DFT results

| formula | space group | theory | remark | Hg2Zn4SSe5–Hg2Mg4SSe5 mixing energy (Cm endmembers as reference) [meV per atom] |
|---|---|---|---|---|
| Hg2Mg3ZnSSe5 | Cm | LDA | doubtful: it includes the strain energy of another functional's geometry | 3.486 |